DFT results

| Compound | Symmetry | Theory | Remark | Energy of mixing from Rh2Sn and Ir2Sn in the Pnma structure [meV/atom] |
|---|---|---|---|---|
| Ir3RhSn2 | Pmn21 | HSEsol+SOC | doubtful: it includes the strain energy of another functional's geometry | 0.975 |